Computed values

Formula & Symmetry & System & Method & Remark & Result \\
\hline
Au2GeSSe2 & Imm2 & - & PET-MAD-S 1.6 (machine-learned potential) & - & formation energy -0.05 eV/atom \\
RuCs2Br5Cl & I4mm & - & r2SCAN & doubtful: the cell and its end members may not have kept one structure & energy of mixing from Cs2RuBr6 and Cs2RuCl6 in the Fm-3m structure -10.50 meV/atom \\
Ba2Bi2O2S3 & C2/m & - & MACE-MPA-0 (machine-learned potential) & - & shear modulus (Hill average) 20.50 GPa; Young's modulus (Hill average) 52.08 GPa; Poisson's ratio (Hill average) 0.270; longitudinal speed of sound in a polycrystal 3.331 km/s; transverse speed of sound in a polycrystal 1.869 km/s; elastic Debye temperature 209.6 K \\
Mg4SnSe5 & Immm & - & PBEsol & - & electron effective mass 0.30 m_e \\
AlIn2Sc2N5 & R3m & - & PBEsol & doubtful & hole mass (harmonic mean over directions) 0.554 m_e \\
MoScN3 & Cmcm & - & r2SCAN & - & electron effective mass 0.76 m_e \\
InNa3I2Cl4 & P-1 & biaxial ε∥ = +3%, (001) plane & PET-OMAD-S+D3(BJ) (machine-learned potential) & - & energy relative to the unstrained cell 4.540 meV/atom; mean in-plane stress, positive in tension 0.889 GPa \\
CdAu2Ce & Fm-3m & - & r2SCAN & doubtful & volume 22.5 Å³/atom \\